DFT results

Calculations on CH$_{3}$CH$_{2}$I on Ru(0001) with 3.1 Me-amd nm⁻² preadsorbed (1.59 nm² cell, Me-amd: N,N'-dimethylacetamidinate) with rev-vdW-DF2 yield a shortest adsorbate-to-substrate I–Ru bond distance of 2.73 Å, a maximum C-H bond length within the adsorbate of 1.11 Å, a C–C bond length in the adsorbate of 1.49 Å and a C–I bond distance in the adsorbate of 2.49 Å.